DFT results

When Mo4ZrHf3Si4 (Pm) is calculated with r²SCAN, the volumetric mass density is 9.388 g/cm^3, the average nearest-neighbour interatomic distance is 2.583 Å, the unit-cell edge length a is 6.947 Å, the lattice parameter b is 3.493 Å, the c lattice constant is 8.184 Å and the cell angle beta (conventional cell) is 90.01 degrees.
When GaAlMgO4 (Imma) is calculated with r²SCAN, the volumetric mass density is 4.428 g/cm^3, the average nearest-neighbour interatomic distance is 1.935 Å, the unit-cell edge length a is 5.766 Å, the lattice parameter b is 5.844 Å, the c lattice constant is 8.234 Å and the average distance from Al to its 6 nearest neighbors is 1.928 Å.
When AuAg4MgCa (I-4m2) is calculated with r²SCAN, the volumetric mass density is 8.373 g/cm^3, the average nearest-neighbour interatomic distance is 2.801 Å, the unit-cell edge length a is 7.148 Å, the c lattice constant is 5.378 Å, the average distance from Ag to its 10 nearest neighbors is 2.948 Å and the average distance from Au to its 10 nearest neighbors is 2.871 Å.
When Ga2InPd2 (Cm) is calculated with r²SCAN, the volumetric mass density is 8.888 g/cm^3, the average nearest-neighbour interatomic distance is 2.626 Å, the average distance from In to its 6 nearest neighbors is 2.775 Å and the average distance from Ga to its 6 nearest neighbors is 2.681 Å.
When Cd4Zn4Te3S5 (Cm) is calculated with GGA-PBEsol, the volumetric mass density is 5.188 g/cm^3, the average nearest-neighbour interatomic distance is 2.465 Å, the unit-cell edge length a is 28.16 Å, the lattice parameter b is 4.135 Å, the c lattice constant is 7.129 Å and the cell angle beta (conventional cell) is 104.7 degrees.
When Cu2PtPd2 (Pm) is calculated with GGA-PBEsol, the volumetric mass density is 13.15 g/cm^3, the average nearest-neighbour interatomic distance is 2.573 Å, the unit-cell edge length a is 4.664 Å, the lattice parameter b is 2.692 Å, the c lattice constant is 10.88 Å and the cell angle beta (conventional cell) is 98.39 degrees.
We ran HSE on SrCaY4O8 (F-43m) and found that its volumetric mass density is 4.480 g/cm^3, its average nearest-neighbour interatomic distance is 2.286 Å, its unit-cell edge length a is 9.677 Å, its average distance from Sr to its 4 nearest neighbors is 2.385 Å and its average distance from Ca to its 4 nearest neighbors is 2.317 Å.
When Sc4SbS4 (C2/m) is calculated with r²SCAN, the volumetric mass density is 3.650 g/cm^3, the average nearest-neighbour interatomic distance is 2.587 Å, the unit-cell edge length a is 12.79 Å, the lattice parameter b is 3.772 Å, the c lattice constant is 9.402 Å and the cell angle beta (conventional cell) is 120.4 degrees.
We ran r2SCAN+rVV10 on PtNi3O8 (P-3m1) and found that its volumetric mass density is 6.828 g/cm^3, its average nearest-neighbour interatomic distance is 1.888 Å, its unit-cell edge length a is 5.749 Å, its c lattice constant is 4.241 Å, its average distance from Ni to its 6 nearest neighbors is 1.882 Å and its average distance from Pt to its 6 nearest neighbors is 1.993 Å.
When VSiGe (P3212) is calculated with r²SCAN, the volumetric mass density is 6.245 g/cm^3, the average nearest-neighbour interatomic distance is 2.527 Å, the unit-cell edge length a is 4.656 Å, the c lattice constant is 6.445 Å, the average distance from Si to its 10 nearest neighbors is 2.624 Å and the average distance from Ge to its 10 nearest neighbors is 2.626 Å.
We ran r2SCAN+rVV10 on Sn8Se5S3 (P1) and found that its volumetric mass density is 5.678 g/cm^3, its average nearest-neighbour interatomic distance is 2.669 Å, its unit-cell edge length a is 7.566 Å, its lattice parameter b is 7.588 Å, its c lattice constant is 8.231 Å and its average distance from S to its 3 nearest neighbors is 2.654 Å.
When Pd2Ni3Fe3 (Cmmm) is calculated with GGA-PBEsol, the volumetric mass density is 9.707 g/cm^3, the average nearest-neighbour interatomic distance is 2.547 Å, the unit-cell edge length a is 7.199 Å, the lattice parameter b is 7.317 Å, the c lattice constant is 3.615 Å and the average distance from Pd to its 12 nearest neighbors is 2.563 Å.